Simulation summary

## dissociation of gaseous InO2⁺ into InO and O⁺
ωB97M-V//ωB97X-D3(BJ) results
remark: not checked against measurements; a ground state's spin is unsure; spin-contaminated
dissociation energy at 0 K: 6.57 eV

## the gas-phase dissociation Ge(dmamp)2⁻ (rearranged) → Ge(dmamp) + dmamp⁻, dmamp: 1-dimethylamino-2-methyl-2-propoxo
ωB97M-V//ωB97X-D3(BJ) results
remark: not checked against measurements; the ion is at best metastable
dissociation energy at 0 K: 1.66 eV

## gas-phase dissociation SnCl2(NCMe)⁺ → SnCl(NCMe)⁺ + Cl, NCMe: acetonitrile
ωB97M-V//ωB97X-D3(BJ) results
remark: not checked against measurements
dissociation energy at 0 K: 1.48 eV

## gas-phase dissociation RuCp(SiH3)(CO)2⁻ → Ru(SiH3)(CO)2⁻ + Cp
ωB97M-V//ωB97X-D3(BJ) results
remark: not checked against measurements
dissociation energy at 0 K: 3.02 eV

## the gas-phase dissociation SnCl4(NH3)⁻ → SnCl3(NH3) + Cl⁻
ωB97M-V//ωB97X-D3(BJ) results
remark: not checked against measurements
dissociation energy at 0 K: 1.93 eV

## the gas-phase dissociation IrO2H⁺ → Ir(O)H⁺ + O
ωB97M-V//ωB97X-D3(BJ) results
remark: not checked against measurements; unsure, as CCSD(T) disagrees
dissociation energy at 0 K: 4.06 eV

## the gas-phase dissociation ZrOI⁻ → ZrO + I⁻
ωB97M-V//ωB97X-D3(BJ) results
remark: not checked against measurements; spin-contaminated; a ground state's spin is unsure
dissociation energy at 0 K: 1.99 eV

## gas-phase dissociation RuMeF2⁺ → RuF2⁺ + CH3
ωB97M-V//ωB97X-D3(BJ) results
remark: not checked against measurements; a ground state's spin is unsure
dissociation energy at 0 K: 2.51 eV

## gas-phase dissociation NiCl2(C2H4)⁺ (rearranged) → NiCl2⁺ + C2H4
ωB97M-V//ωB97X-D3(BJ) results
remark: not checked against measurements; a ground state's spin is unsure; spin-contaminated
dissociation energy at 0 K: 2.58 eV

## the gas-phase dissociation SiMe3(vinyl)⁺ → SiMe3⁺ + C2H3
ωB97M-V//ωB97X-D3(BJ) results
remark: not checked against measurements
dissociation energy at 0 K: 1.32 eV

## the gas-phase dissociation RhI⁻ → Rh⁻ + I
ωB97M-V//ωB97X-D3(BJ) results
remark: not checked against measurements; includes a large, rough spin-orbit shift; an atom's spin-orbit lowering may be too small
dissociation energy at 0 K: 3.41 eV

## dissociation of gaseous HfBr4⁺ into HfBr3 and Br⁺
ωB97M-V//ωB97X-D3(BJ) results
remark: not checked against measurements
dissociation energy at 0 K: 5.68 eV

## gas-phase dissociation SiF(OMe)2⁺ → SiF(OMe)⁺ + OCH3
ωB97M-V//ωB97X-D3(BJ) results
remark: not checked against measurements
dissociation energy at 0 K: 5.37 eV

## removal of one neutral chlorine atom from IrOCl2⁺ in vacuum to leave IrOCl⁺
ωB97M-V//ωB97X-D3(BJ) results
remark: not checked against measurements
dissociation energy at 0 K: 3.24 eV

## gas-phase dissociation ZrCl(OMe)⁺ → Zr(OMe)⁺ + Cl
ωB97M-V//ωB97X-D3(BJ) results
remark: not checked against measurements
dissociation energy at 0 K: 4.69 eV

## removal of one neutral chlorine atom from TaCl(NH2)⁺ in vacuum to leave Ta(NH2)⁺
ωB97M-V//ωB97X-D3(BJ) results
remark: not checked against measurements; a ground state's spin is unsure
dissociation energy at 0 K: 4.79 eV